First-principles data

* bare Ru(0001), surface Ru atom (bonded to 9 Ru, and to 2 C of the adsorbate; level with the adsorbate-free surface's top heavy atom; one of 2 alike) beside intact adsorbed MgCp2, coverage 0.99 per nm²: PBEsol ΔSCF on r²SCAN+rVV10 geometries (remark: its lab check passed, but had no case like this; partly dissociated, with a bond stretched by over 18%) core-level Ru 3d5/2 binding energy (from the Fermi level, calibrated to one measured line) 279.76 eV, core-level Ru 3d5/2 binding-energy shift (relative to the substrate's own line) -0.23 eV
* a-MoO<sub>3</sub> with 4.1 OH/nm² (Mo native oxide model), reaction O-H* + HfCl4 → O-HfCl3* + HCl, in-plane cell area 1.46 nm²: rev-vdW-DF2//r²SCAN+rVV10 (remark: not checked against measurements; one patch of a glass that a learned potential made) reaction energy (from the separated reactants to the adsorbed products) -0.61 eV, reaction energy (from the separated reactants to the separated products) -0.10 eV, desorption energy of the gaseous product 0.50 eV
* gas-phase reaction TaCl4I → TaCl3I + Cl: a collision-limit estimate on ωB97M-V//PBE0-D3(BJ) (remark: not checked against measurements) log10 of an upper bound on the high-pressure rate constant in s⁻¹ (200 °C) -19.4, log10 of an upper bound on the high-pressure rate constant in s⁻¹ (300 °C) -13.0, log10 of an upper bound on the high-pressure rate constant in s⁻¹ (400 °C) -8.5
* amorphous In-Ga-Zn oxide (In:Ga:Zn = 5:1:6), Zn atom (bonded to 4 O at 1.93 to 2.25 Å), defect-free, quenched sample 2: HSE06 on r²SCAN geometries (remark: such values missed their lab check; a learned potential made the glass) quadrupole coupling C_Q of ⁶⁷Zn 26.6 MHz
* amorphous In-Ga-Zn oxide (In:Ga:Zn = 10:1:1), O atom (neighbours In at 2.01 Å (which has 5 O), Ga at 2.04 Å (5 O), In at 2.12 Å (6 O), In at 2.20 Å (5 O)), defect-free, quenched sample 3, 1 eV broadening, energy scale calibrated to ZnO's measured peak: r²SCAN with a full core hole (remark: not checked against measurements; a learned potential made the glass) peak cross-section of the O K-edge absorption (1st of 2 peaks) 0.83 Mb, peak cross-section of the O K-edge absorption (2nd of 2 peaks) 0.93 Mb
* bare NiAl(110), surface Ni atom (bonded to 6 Al and 4 Ni, and to Si and I of the adsorbate; level with the adsorbate-free surface's top heavy atom; one of 2 alike) beside intact adsorbed SiH2I2, coverage 1.08 per nm²: r²SCAN+rVV10 (remark: partly dissociated, with a bond stretched by over 18%) shortest bond length Ni-Al 2.48 Å, longest bond length Ni-Al 2.60 Å, shortest bond length Ni-Ni 2.67 Å, longest bond length Ni-Ni 2.95 Å, bond length Ni-Si (to the adsorbate) 2.29 Å, bond length Ni-I (to the adsorbate) 2.73 Å
* grain boundary diffusion of Ga along the Σ5 (210)[001] symmetric tilt grain boundary in fcc Al: r2SCAN (remark: this method missed its lab check) segregation energy from its most stable site in bulk Al (negative if bound) -0.28 eV
* non-crystalline InGaZnO<sub>4</sub> formed by cooling at 270 kelvin per picosecond, Ga atom (neighbours O at 1.85, 1.86 and 1.87 Å; H at 1.57 Å; nearest metal Zn at 2.63 Å; 1.57 Å from the defect) at interstitial H (charge -1; as H on metal; nearest metals Ga at 1.6 Å, Ga at 2.0 Å, In at 2.6 Å, Zn at 3.5 Å and Zn at 3.5 Å): r2SCAN (remark: not checked against measurements; a learned potential made the glass; usually not the lowest form at this charge; without the cell's charged background, about 0.2 eV higher per unit of positive charge; with the core hole its sign may differ) initial-state Ga 1s binding-energy shift (relative to its element's mean in the defect-free film) -0.08 eV, initial-state Ga 1s binding-energy shift (relative to the same atom without the defect) 0.17 eV
* the reaction CCCHO* → CHCC* + O* on Cu(111): harmonic transition-state theory on r²SCAN+rVV10//rev-vdW-DF2 (remark: the same calculation in rev-vdW-DF2 missed its lab check on barriers) log10 of the forward rate constant in s⁻¹ (200 °C) -2.9, log10 of the forward rate constant in s⁻¹ (300 °C) -0.4, log10 of the forward rate constant in s⁻¹ (400 °C) 1.4, log10 of the backward rate constant in s⁻¹ (300 °C, per site at unit coverages) 4.4
* the Σ67 (337)[1-10] symmetric tilt grain boundary in rock-salt HfN: RPBE (remark: not checked against measurements; may depend on the cell's size) grain boundary energy 1.682 J/m²
* low quartz (O<sub>2</sub>Si), Ga on the Si site adjacent to C on the Si site (GaSi–CSi), charge -1, C1 symmetry, local vibrational mode: the 5th highest of 5, in a phonon gap: r2SCAN (remark: its lab check passed, but had no case like this; may lie within the host's longitudinal optical band) isotope shift of the harmonic wavenumber (¹³C in place of ¹²C at the defect's C) -21.5 cm-1
* 4H-CSi (P6<sub>3</sub>mc), antisite Si on the C sublattice adjacent to F on the C site (SiC–FC), 4H polytype, charge +3, C1 symmetry, atom: the defect's F, with 2 Si as neighbours: r2SCAN (remark: the structure may be metastable in r2SCAN) on-site force constant (stiffest axis, with all other atoms held) 9.11 eV/Å², on-site force constant (middle axis, with all other atoms held) 4.90 eV/Å², on-site force constant (softest axis, with all other atoms held) 3.70 eV/Å²
* a-Y<sub>2</sub>Si<sub>2</sub>O<sub>7</sub>, reaction Y-O + H2O → Y-OH + H-O of one molecule with one Y-O bond, for one 2.39 Å bond chosen for a low-energy transition state, attacked Y bonded to 8 O, leaving O bonded to 1 Si and 2 Y at 92° and 112° to that bond: r²SCAN+rVV10 (remark: this method missed its lab check on reaction energies; a learned potential made the glass; other bonds change too; the search is unsure in glasses with a metal; the molecule falls apart with no barrier) free energy of reaction (each gas at 1 bar, 25 °C) -0.82 eV, free energy of reaction (each gas at 1 bar, 400 °C) -0.16 eV, free energy of reaction (each gas at 1 bar, 900 °C) 0.69 eV
* gas-phase reaction [Hf(OiPr)4]2 → 2 Hf(OiPr)4: ωB97M(2)//PBE0-D3(BJ) (remark: not checked against measurements) dissociation enthalpy at 298 K 174.9 kJ/mol
* diamond cubic Si, F interstitial defect adjacent to substitutional Au (F<sub>i</sub>–Au<sub>Si</sub>), charge -1, spin 1/2, about Cs symmetry, nucleus: Si with 3 Si at 2.32 to 2.36 Å and 1 Au at 2.43 Å, with the most spin: r²SCAN on HSE06 geometries (remark: sensitive to the k-mesh) net spin on the atom (in its Voronoi cell) 0.251 electrons
* isolated neutral Ge–Y atom pair, lowest-energy electronic solution found, interaction potential in units of the bare nucleus–nucleus Coulomb energy: scalar-relativistic r²SCAN (remark: not checked against measurements) screening function (1.3 Å apart) 0.00309, screening function (1.4 Å apart) 0.00217, screening function (1.5 Å apart) 0.00149, screening function (1.6 Å apart) 0.00100, screening function (1.8 Å apart) 0.000364, screening function (2 Å apart) 3.95e-07
* β-ZrF<sub>4</sub>(100) slab, reaction Zr* + 4 F* + 2 Zn(C2H5)2(g) → Zr vacancy + ZrF2(C2H5)2(g) + 2 ZnF(C2H5)(g) at a top Zr atom (originally bonded to 6 F), 1.54 nm² slab cell: HSE06-D3(BJ)//r²SCAN+rVV10 (remark: r2SCAN+rVV10 missed its lab check on which materials etch) overall reaction energy per atom removed 5.45 eV
* amorphous indium zinc oxide with an atomic In:Zn ratio of 1:5, O atom (bonded to 1 In and 3 Zn; 3.66 Å from the defect) at an O vacancy (charge +2; the missing O was bonded to 3 In and 2 Zn; nearest metals In at 2.5 Å, In at 2.5 Å, Zn at 2.5 Å, In at 2.6 Å and Zn at 2.7 Å): LAK on r²SCAN geometries (remark: such values missed their lab check; a learned potential made the glass) quadrupole coupling C_Q of ¹⁷O 2.18 MHz
* the gas-phase dissociative electron attachment e⁻ + YH2(OH) → YH(OH)⁻ + H: PBE0-D3(BJ)//ωB97X-D3(BJ) (remark: not checked against measurements) thermochemical threshold energy at 0 K 2.13 eV
* Hf–O bond cleavage by F⁻ in the hafnium silicate cluster model Hf(OH)<sub>3</sub>-OSi(OH)<sub>3</sub> in aqueous solution, pathway with the entering group first bound to the metal, at 1 M etchant with 3 more explicit waters: LC-ωPBE-D3(BJ)/SMD//B3LYP-D4 (remark: this method missed its lab check; includes the metal's uptake of water; the metal may hold too few waters; forms with a further bridge, which can be much lower, were left out) Gibbs energy of the product complex relative to the separated reactants (25 °C) -40.8 kJ/mol
* single O vacancy in the near-interface region of an amorphous Al<sub>2</sub>O<sub>3</sub>/(-201)-oriented β-Ga<sub>2</sub>O<sub>3</sub> structure, 3.1 Å into the β-Ga2O3 from interface 2, at a site bonded to 3 Ga: HISS (remark: one site in one model; the same calculation in HSE06 missed its lab check) effective correlation energy U (charge +1) -0.47 eV
* gaseous MoBr2: ωB97M-V//PBE0-D3(BJ) ground-state spin multiplicity 5
* an O vacancy with added 2 F near the interface of amorphous Al2O3 on amorphous In3GaZn2O8, 0.4 Å into the amorphous Al2O3 from interface 1: HSE06 (remark: one site in one model; a lower structure may be missing; not checked against measurements) binding energy (positive if bound) relative to 2 separate atoms of interstitial F 4.8 Å into the amorphous Al2O3 (Fermi level at the VBM of amorphous In3GaZn2O8) 1.08 eV, binding energy (positive if bound) relative to 2 separate atoms of interstitial F 4.8 Å into the amorphous Al2O3 (Fermi level at mid-gap of amorphous In3GaZn2O8) 1.08 eV, binding energy (positive if bound) relative to 2 separate atoms of interstitial F 4.8 Å into the amorphous Al2O3 (Fermi level at the CBM of amorphous In3GaZn2O8) 1.08 eV
* reaction GeBr<sub>3</sub>I(g) + e⁻ → GeBr<sub>3</sub>⁻(g) + I(g): CCSD(T)//ωB97X-D3(BJ) (remark: not checked against measurements) thermochemical threshold energy at 0 K -1.45 eV
* δ-MoN (P63mc): rev-vdW-DF2 (remark: not checked against measurements) energy of formation -0.57 eV per atom [observed: MoN (phase not stated): formation enthalpy = -17 kcal/mol]
* an O vacancy with added N near the interface of amorphous SiO2 on amorphous InGaZnO4 (model 2), 2.3 Å into the amorphous InGaZnO4 from interface 1: r2SCAN (remark: one site in one model; includes a wider rearrangement of the stack; not checked against measurements) binding energy (positive if bound) relative to a free N atom (charge +1 before and after) 4.48 eV, binding energy (positive if bound) relative to a free N atom (charge 0 before and after) 4.45 eV
* fluorinated monoclinic HfO2(-111), with 18.3 F per nm², ligand transfer F* + BCl3 → Cl* + BFCl2, which hands Cl to a top Hf atom (originally bonded to 5 F and 3 O; already with 1 Cl in place of as many F), 1.31 nm² cell: transition-state theory on ωB97M-V//r²SCAN+rVV10 (remark: r2SCAN+rVV10 missed its lab check on barriers; a lower path may exist; a surface atom is also pulled from its site; the starting surface has a lower form; the surface is metastable, as it has a lower form) log10 of the rate of crossing the barrier in s⁻¹ (from the gas at 1 Torr, per free site, 150 °C) -7.3, log10 of the rate of crossing the barrier in s⁻¹ (from the gas at 1 Torr, per free site, 250 °C) -5.7, log10 of the rate of crossing the barrier in s⁻¹ (from the gas at 1 Torr, per free site, 350 °C) -4.6, log10 of the rate constant of crossing the barrier in s⁻¹ (from the adsorbed state, 150 °C) -1.4, log10 of the rate constant of crossing the barrier in s⁻¹ (from the adsorbed state, 250 °C) 1.0, log10 of the rate constant of crossing the barrier in s⁻¹ (from the adsorbed state, 350 °C) 2.7
* the gas-phase reaction RhCl(CO)2 + NH3 → Rh(NH2)(CO)2 + HCl: ωB97M(2)//PBE0-D3(BJ) (remark: not checked against measurements) reaction enthalpy at 298 K 80.3 kJ/mol
* the gas-phase protolysis SiCl4 + (CH3)3CNH2 → SiCl3NHC(CH3)3 + HCl: PW6B95-D3(BJ)//ωB97X-D3(BJ) (remark: the same calculation in ωB97M-V missed its lab check on activation energies) activation enthalpy at 298 K (from separated reactants, singlet path) 51.9 kJ/mol
* antipolar o-Hf<sub>0.5</sub>Zr<sub>0.5</sub>O<sub>2</sub> (Pbca) with 6.25% La cation substitution compensated by 1.56% vacancies on the O sublattice, +3% biaxial strain relative to the polar phase's (111) plane, lowest-energy orientation for this phase, one Hf<sub>15</sub>Zr<sub>15</sub>La<sub>2</sub>O<sub>63</sub> SQS cell: r²SCAN+rVV10 effective coordination number of La 7.3, mean bond length of La 2.449 Å, effective coordination number of Hf 6.6, mean bond length of Hf 2.145 Å, effective coordination number of Zr 6.5, mean bond length of Zr 2.156 Å
* In-Ga-Zn oxide (amorphous, 2:1:1 metal atomic ratio), Ga atom (bonded to 4 O at 1.80 to 1.86 Å), defect-free, melt-quenched sample 1: r2SCAN (remark: such values missed their lab check; a learned potential made the glass; the sign means little, as η is near 1) quadrupole coupling C_Q of ⁷¹Ga -14.4 MHz, field-gradient asymmetry η 1
* bare α-Al<sub>2</sub>O<sub>3</sub> (0001) substrate, surface Al atom (bonded to 3 O, and to Cl of the adsorbate; 0.4 Å above the adsorbate-free surface's top heavy atom; one of 3 alike) beside the adsorbed product of the step MoCl5 → MoCl4* + Cl*, 0.73 nm⁻² coverage: r²SCAN ΔSCF on r²SCAN+rVV10 geometries (remark: its lab check passed, but had no case like this; its calibration, in a metal, may not carry over; the product may have lower forms) core-level Al 2p3/2 binding energy (from the vacuum level of the adsorbate-free surface, calibrated to one measured line) 78.99 eV